Simulation summary

According to r2SCAN+rVV10, AgRbSeCl6 [P312] has an electron mass (in the ab plane) of 5.3 m_e and an electron mass (along c) of 2.2 m_e.
According to r2SCAN+rVV10, NpCs2At6 [Fm-3m] has a distance to the next valence band of its spin of 0.00 eV.
At the r2SCAN+U level, PdNiAgF6 [P42nm] shows a volume of 13.2 Å³ per atom.
According to r2SCAN+rVV10, Ag2Ba2SeS2 [C2/m] has an electron mass (at 13° from the normal to the bc plane) of 0.31 m_e, an electron mass (along b) of 0.33 m_e and an electron mass (at 13° from c) of 0.48 m_e.
According to DFT (r2SCAN), In2ZnPt2RhZr3 [Amm2] has a nearest neighbours (Rh–Zn) of 2.57 Å, a nearest neighbours (Pt–Zn) of 2.69 Å, a nearest neighbours (Rh–In) of 2.70 Å, a nearest neighbours (Zr–Rh) of 2.78 Å and a nearest neighbours (Zr–Pt) of 2.80 Å.
According to DFT (r2SCAN), Gd2S3O12 [R-3c] has an electrons per atom (filled shells, Gd 5d) of 1.1, a band centre from the valence band top (filled shells, Gd 5d) of -4.01 eV, an electrons per atom (filled shells, Gd 4f) of 7.1, a band centre from the valence band top (filled shells, Gd 4f) of -2.27 eV, an electrons per atom (filled shells, S 3p) of 1.2 and a band centre from the valence band top (filled shells, S 3p) of -6.01 eV.
According to DFT (r2SCAN), Cu4Y2P5 [I4/mmm] has a resistivity times mean free path along worst axis of 159 ×10⁻¹⁶ Ω m².
At the hybrid DFT (HSE06) level, C6H2N3O7Tl [P21/c] shows a computed least direct gap of 2.84 eV, a computed band gap with spin-orbit coupling of 2.77 eV and a computed least direct gap with spin-orbit coupling of 2.83 eV.